DFT results

[r2SCAN meta-GGA] Zn2SnO4 (P4122) with Sb on 6.25% of the Zn sites (1.5×10²¹ cm⁻³), periodic array of neutral dopants, site beside 4 O, at the undoped r2SCAN lattice, site symmetry 2, no spin-orbit coupling (remark: the same calculation in HSE06 missed its lab check): theoretical ΔEg on doping (host-like band edges) = 0.638 eV
[r2SCAN meta-GGA] Zn at the Σ5 (210)[001] symmetric tilt grain boundary in bcc W, one solute atom per 0.90 nm² (remark: only its sign was checked against measurements; the fracture surfaces are metastable): solute-induced change in the work of separation per solute atom in the Rice-Wang model, lowest-energy site on either fracture surface (negative = embrittling) = -1.31 eV, change in ideal work of separation per area, solute in its most stable free-surface site on either side = -0.23 J m⁻²
[RPBE//rev-vdW-DF2] CHCHCHCHCHCO(ads) → CHCHCHCHCH(ads) + CO(ads) on Rh(100): forward barrier Ea,fwd, referenced to the adsorbed reactant = 0.42 eV
[HSE06 hybrid DFT] luzonite Ga₃AlAs₄ (P4̄3m, #215), chromium in an interstitial position (Crᵢ), ordered alloy (remark: a lower state may be missing; a charge may not be stable; a further charge may be stable; this method missed its lab check): q_max (stable charge states) = 2 e
[harmonic transition-state theory on optB88-vdW//rev-vdW-DF2] the reaction RuCl2(CO)3* → RuCl(CO)3* + Cl* on Ru(0001) (remark: the same calculation in rev-vdW-DF2 missed its lab check on barriers; a ligand is bound by another atom than usual; it probably has a faster way to split; further bonds break past the saddle): lg(k_rev/s⁻¹) at 300 °C, site-normalised, unit coverages = 6.5
[r2SCAN molecular dynamics] hydroxylated anatase TiO2(001), with 4.7 terminal OH per nm², recoil ejection of H from the surface, 5.955 eV primary knock-on atom H in the topmost position, 1 H–O bond to the slab, directed along the normal toward vacuum, 1.28 nm² cell, 0 K, one simulation: max. H restoring force = 5.62 eV/Å, displacement of H along the outward surface normal at the maximum restoring force = 0.53 Å, outgoing angle θ_out measured from the normal as the H gets clear of the surface = 53 °, E∥ of H as it clears the surface = 0.31 eV, slab kinetic energy at the moment of H escape = 0.10 eV, Δr_max of the slab atoms as the ejected H comes clear = 0.26 Å
[r2SCAN meta-GGA] amorphous gallium zinc oxide with an atomic Ga:Zn ratio of 1:1, Zn atom (bonded to 4 O; 2.36 Å from the defect) at interstitial H (charge -1; as a hydroxyl; nearest metals Zn at 2.2 Å, Zn at 2.4 Å, Ga at 2.5 Å, Ga at 3.0 Å and Ga at 3.0 Å) (remark: such values missed their lab check; a learned potential made the glass; metals trap two of the electrons; includes a lasting rearrangement of the glass): ⁶⁷Zn quadrupolar coupling constant C_Q = 13.7 MHz, quadrupolar asymmetry parameter ηQ = 0.46
[DFT (PBEsol)] Si (Fd-3m), ordered alloy with S on 1 of 16 Si sites, neutral Si15S cell of symmetry R3m (remark: a metastable form, as the cell has a lower one with no load): mean a-axis lattice parameter in terms of the host cell = 5.422 Å, average cell angle ⟨α⟩ in the parent-cell basis = 89.36 °, mean cell angle β of the host's cell = 89.36 °, γ, host cell mean = 89.36 °